Simulation summary

| Compound | Case | Method | Weight of Mo-centered 4d orbitals in the vertical-ionization hole orbital [%] | Weight of O-centered 2p orbitals in the vertical-ionization hole orbital [%] | Weight of C-centered 2p orbitals in the vertical-ionization hole orbital [%] | RMS radius of the orbital vacated by vertical ionization [Å] |
|---|---|---|---|---|---|---|
| gaseous Mo(vtms)(CO)5 | name: pentacarbonyl(vinyltrimethylsilane)molybdenum | ωB97M-V//ωB97X-D3(BJ) | 66 | 17 | 13 | 1.9 |